Calculated properties

* ordered Hg0.5Zn0.5Te (Pmn21): r²SCAN+rVV10 hole mass (along a) 0.17 m_e, hole mass (along c) 0.64 m_e, hole mass (along b) 5.1 m_e
* Dy2OSeF2 (P63/m): DFT (r2SCAN) hole mass (in the ab plane) 20 m_e, hole mass (along c) 0.44 m_e
* Na3Sc2RuO6 (C2/m): DFT (r2SCAN) hole mass (at 6° from a) 2.9 m_e, hole mass (along b) 4.1 m_e, hole mass (at 6° from the normal to the ab plane) 9.2 m_e
* NaScMo2O8 (P-3m1): DFT (r2SCAN) hole mass (in the ab plane) 2.7 m_e, hole mass (along c) 18 m_e
* C5H10Ag2N4S2 (P2/c): r²SCAN+rVV10 hole mass (at 25° from the normal to the bc plane) 1.5 m_e, hole mass (along b) 8.9 m_e, hole mass (at 3° from [10−1]) 11 m_e
* CsSnBrF2 (Cm): r²SCAN+rVV10 hole mass (along b) 3.0 m_e, hole mass (along a) 3.8 m_e, hole mass (normal to the ab plane) 29 m_e
* Rb2CuTaSe4 (Fddd): r²SCAN+rVV10 hole mass (along a) 0.92 m_e, hole mass (along b) 3.6 m_e, hole mass (along c) 36 m_e
* Co2PaO4 (Imma): r²SCAN+U hole mass (along b) 3.1 m_e, hole mass (along a) 5.7 m_e, hole mass (along c) 7.7 m_e
* Ag2PbMnF8 (P2/m): r²SCAN+U hole mass (along b) 4.7 m_e, hole mass (at 2° from the normal to the ab plane) 13 m_e
* C14H10CuN6O4 (Cc): r²SCAN+rVV10 hole mass (at 2° from c) 1.0 m_e, hole mass (at 2° from the normal to the bc plane) 26 m_e, hole mass (along b) 32 m_e
* Tutton salt K2Ni(SeO4)2·6H2O: r²SCAN+U hole mass (along a) 3.3 m_e, hole mass (normal to the ab plane) 40 m_e
* Mg2Mn3O8 (R3m): r²SCAN+U hole mass (in the ab plane) 8.7 m_e, hole mass (along c) 15 m_e
* Hg2SeO2F2 (P2/c): r²SCAN+rVV10 hole mass (at 21° from [101]) 0.87 m_e, hole mass (at 11° from [10−1]) 3.5 m_e, hole mass (along b) 5.9 m_e
* YAuSe2 (Pmn21): r²SCAN+rVV10 hole mass (along b) 0.61 m_e, hole mass (along a) 0.61 m_e, hole mass (along c) 0.77 m_e
* Cs2KI3 (P-3m1): r²SCAN+rVV10 hole mass (in the ab plane) 3.2 m_e, hole mass (along c) 3.9 m_e
* Mg3Mn2O8 (Cmce): r²SCAN+U hole mass (along b) 2.5 m_e, hole mass (along a) 3.7 m_e, hole mass (along c) 4.3 m_e
* SrPb3S4 (Cmmm): r²SCAN+rVV10 hole mass (along c) 0.16 m_e, hole mass (along b) 0.19 m_e, hole mass (along a) 0.19 m_e
* Na3B6O10Br (Pnma): DFT (r2SCAN) hole mass (along c) 17 m_e
* CsEuBr3 (Pnma): r²SCAN+rVV10 hole mass (along a) 23 m_e, hole mass (along b) 25 m_e, hole mass (along c) 27 m_e
* SrInGaF6 (P312): DFT (r2SCAN) hole mass (in the ab plane) 1.9 m_e, hole mass (along c) 2.1 m_e
* ZrS2 (C2/m): DFT (r2SCAN) hole mass (at 7° from c) 0.64 m_e, hole mass (along b) 1.1 m_e, hole mass (at 7° from the normal to the bc plane) 1.2 m_e
* inverse spinel NiFe2O4 (Imma): r²SCAN+U hole mass (along a) 1.3 m_e, hole mass (along c) 1.9 m_e, hole mass (along b) 2.0 m_e
* GaGeSbSe (P3m1): r²SCAN+rVV10 hole mass (in the ab plane) 0.83 m_e, hole mass (along c) 0.12 m_e
* YZr5O12 (P1): DFT (r2SCAN) hole mass (at 40° from the normal to the bc plane) 2.5 m_e, hole mass (at 35° from b) 4.0 m_e, hole mass (at 21° from the normal to the ab plane) 10 m_e
* NiSiF6 (P-31c): r²SCAN+U hole mass (in the ab plane) 25 m_e
* Sr2NAt (R-3m): r²SCAN+rVV10 hole mass (in the ab plane) 6.7 m_e
* lepidocrocite (FeO2H) (Cmcm): r²SCAN+U hole mass (along c) 1.5 m_e, hole mass (along a) 2.5 m_e, hole mass (along b) 20 m_e
* Cd2SnCl8 (I-42m): r²SCAN+rVV10 hole mass (in the ab plane) 2.9 m_e, hole mass (along c) 7.8 m_e
* Rb4OICl (Cmcm): r²SCAN+rVV10 hole mass (along a) 0.95 m_e, hole mass (along c) 1.0 m_e
* C20H24F6N6O2Si (P-1): r²SCAN+rVV10 hole mass (at 15° from the normal to the ac plane) 2.2 m_e, hole mass (at 13° from [1−11]) 8.3 m_e
* RaPt2S4 (P21/m): DFT (r2SCAN) hole mass (at 2° from a) 1.3 m_e, hole mass (along b) 2.0 m_e, hole mass (at 2° from the normal to the ab plane) 2.3 m_e
* HoAgSe2 (P212121): DFT (r2SCAN) hole mass (along b) 0.46 m_e, hole mass (along c) 0.60 m_e, hole mass (along a) 0.87 m_e